Calculated properties

compound & symmetry & method & computed energy by which the lowest direct gap exceeds the band gap with the DD-RSH-CAM functional [eV] \\
\hline
ZnGa2GeAsP3 & Cm & DD-RSH-CAM with spin-orbit coupling & 0.08 \\